{"compound": "Fe2Zn", "space_group": "P-3m1", "method": "DFT-r2SCAN", "magnetic moment [Bohr magnetons per atom]": 1.59}
{"compound": "Y2PdGe", "space_group": "P21/m", "method": "DFT-r2SCAN", "magnetic moment [Bohr magnetons per atom]": 0.00}
{"compound": "BiInSeS2", "space_group": "P21/m, monoclinic", "method": "vdW-DF-cx", "magnetic moment [Bohr magnetons per atom]": 0.00}
{"compound": "BaMg2O3", "space_group": "Cmc21, orthorhombic", "method": "DFT-HSE06", "magnetic moment [Bohr magnetons per atom]": 0.00}
{"compound": "LaAgIn5", "space_group": "P4/mmm", "method": "DFT-PBEsol", "magnetic moment [Bohr magnetons per atom]": 0.00}
{"compound": "Li2Ba2In", "space_group": "C2/c", "method": "DFT-r2SCAN", "remark": "the magnetic order is undecided", "magnetic moment [Bohr magnetons per atom]": 0.18}
{"compound": "LiYMo2O8", "space_group": "P-1", "method": "DFT-HSE06", "magnetic moment [Bohr magnetons per atom]": 0.00}
{"compound": "Hf4BN3", "space_group": "C2/m, monoclinic", "method": "DFT-r2SCAN", "magnetic moment [Bohr magnetons per atom]": 0.00}
{"compound": "MgAlCrO4 spinel", "space_group": "Imma, orthorhombic", "method": "DFT-r2SCAN", "magnetic moment [Bohr magnetons per atom]": 0.00}
{"compound": "Rb2BaOsO6", "space_group": "R-3, rhombohedral", "method": "DFT-r2SCAN", "magnetic moment [Bohr magnetons per atom]": 0.00}
{"compound": "DyPt2Si2", "space_group": "I4/mmm, tetragonal", "method": "r2SCAN+rVV10", "remark": "4f moments left out", "magnetic moment [Bohr magnetons per atom]": 0.00}
{"compound": "DyRuGa3", "space_group": "Pm-3m, cubic", "method": "DFT-r2SCAN", "remark": "4f moments left out", "magnetic moment [Bohr magnetons per atom]": 0.00}
{"compound": "Ho2SiI2", "space_group": "R-3m, rhombohedral", "method": "DFT-HSE06", "remark": "4f moments left out", "magnetic moment [Bohr magnetons per atom]": 0.00}
{"compound": "infinite-layer SrFeO2", "method": "r2SCAN+U", "magnetic moment [Bohr magnetons per atom]": 0.00}
{"compound": "SmTiO3Cl", "space_group": "C2/m, monoclinic", "method": "DFT-HSE06", "remark": "4f moments left out", "magnetic moment [Bohr magnetons per atom]": 0.00}
{"compound": "Co2AlSi", "space_group": "Fm-3m, cubic", "method": "DFT-r2SCAN", "magnetic moment [Bohr magnetons per atom]": 0.31}
{"compound": "V4Si2C", "space_group": "Pbam, orthorhombic", "method": "DFT-r2SCAN", "magnetic moment [Bohr magnetons per atom]": 0.00}
{"compound": "Ga2AlAsTe3", "space_group": "Cm, monoclinic", "method": "DFT-r2SCAN", "magnetic moment [Bohr magnetons per atom]": 0.00}
{"compound": "Cr3Rh7", "space_group": "C2/m", "method": "DFT-r2SCAN", "magnetic moment [Bohr magnetons per atom]": 0.00}
{"compound": "Y3Ru2Hg", "space_group": "P-3m1", "method": "r2SCAN+rVV10", "magnetic moment [Bohr magnetons per atom]": 0.00}
{"compound": "La4P3Se", "space_group": "Cmmm", "method": "DFT-r2SCAN", "magnetic moment [Bohr magnetons per atom]": 0.00}
{"compound": "Y2Cu2Sn", "space_group": "P4/mbm, tetragonal", "method": "MS2", "magnetic moment [Bohr magnetons per atom]": 0.00}
{"compound": "LiCu2Au8", "space_group": "C2/m, monoclinic", "method": "r2SCAN+rVV10", "magnetic moment [Bohr magnetons per atom]": 0.00}
{"compound": "CaPd8", "space_group": "I4/mmm, tetragonal", "method": "DFT-r2SCAN", "magnetic moment [Bohr magnetons per atom]": 0.00}